Computed values

| Formula | Case | Functional | Remark | Result |
|---|---|---|---|---|
| amorphous HfO2 with 6.7 OH per nm² | full inhibitor layer of (tert-butyl)(dimethylamino)dimethylsilane (bound by SiMe2(tBu)(NMe2) + H* → SiC6H15* + C2H7N), 1.19 nm² cell, 1.7 molecules per nm² | optB88-vdW//r²SCAN+rVV10 | r2SCAN+rVV10 missed its lab check on layers' densities and losses; one patch of a glass that a learned potential made; this layer may not form | mean reaction energy per molecule -1.23 eV; reaction energy of putting back the most weakly held molecule -1.38 eV |
| α-cristobalite SiO2(101) with 4.9 single silanols per nm² | reaction O-AlEt2* + NH2 → O-AlEt(CH2CH2)* + NH3 (hydrogen abstraction by a radical; following O-H* + AlEt3 → O-AlEt2* + C2H6; the grafted Al is bonded to one O and one OH of the surface), 1.63 nm² cell | HSE06-D3(BJ)//r²SCAN+rVV10 | not checked against measurements | reaction energy (from the separated reactants to the separated products) -0.53 eV; reaction energy (from the separated reactants to the adsorbed products, before desorption) -1.28 eV; desorption energy of the gaseous product 0.74 eV |
| reaction 2 AlH3(N(CH3)3)(g) + Rh(CH2CHCH2)(CO)2(g) → RhAl(s) + AlH2(CH2CHCH2)(g) + 2 N(CH3)3(g) + 2 CO(g) + 2 H2(g) | - | optB88-vdW//rev-vdW-DF2 | this method missed its lab check, putting depositions too far uphill | electronic reaction energy 0.04 eV; reaction free energy with each gas at 1 bar (200 °C) -2.69 eV; reaction free energy with each gas at 1 bar (300 °C) -3.20 eV; reaction free energy with each gas at 1 bar (400 °C) -3.72 eV |
| MoSi$_2$ (C11b) (211) twin boundary with Mo on Si sites | Si-site substitution 1.9 Å off the boundary plane, one antisite per 0.85 nm² of boundary | r²SCAN | not checked against measurements | segregation energy from a substitutional site in bulk MoSi2 (negative if bound) -1.55 eV |